DFT results

As$_{2}$S$_{3}$ [No. 12] / PET-OMat-S+D3(BJ) (machine-learned potential) (remark: without LO-TO splitting) / highest-frequency Γ mode without LO–TO splitting: 355 1/cm